Formula	Space group	Functional	Log moment slope with log volume	Hydrostatic bulk modulus [GPa]
Al<sub>3</sub>Ca<sub>5</sub>	I4/mcm	r²SCAN	0.44	30.1
Pt<sub>4</sub>NiBa<sub>2</sub>Ge<sub>3</sub>	P-4m2	r²SCAN	2.50	97.3